Al5InAs6 (Cm), (010) face, film thickness 18.3 Å
functional: revPBE
theoretical smallest valence-to-conduction band gap at the same k-point: 1.593 eV

CuGaAsCl (Cc), (010) face, film thickness 11.8 Å
functional: DFT (PBE)
theoretical smallest valence-to-conduction band gap at the same k-point: 0.851 eV

Al2CS (R3m), (11-20) face, film thickness 6.9 Å
functional: HSEsol
theoretical smallest valence-to-conduction band gap at the same k-point: 1.932 eV

GeSi2N4 (P21/m), (010) surface, 7.4 Å film
functional: HSE06 hybrid DFT
theoretical smallest valence-to-conduction band gap at the same k-point: 2.191 eV